Simulation summary

[r2SCAN+U] ZnNiP2O7 (P21/c, no. 14): enthalpy of formation = -2.19 eV per atom
[DFT (r2SCAN)] MnPd3Ag2 (Cmmm, no. 65): enthalpy of formation = -0.24 eV per atom
[r2SCAN+rVV10] C7H7BBr2O4 (P-1, no. 2): enthalpy of formation = -0.53 eV per atom
[r2SCAN+rVV10] Tl3PrTm2Se6 (C2/m, no. 12): enthalpy of formation = -1.58 eV per atom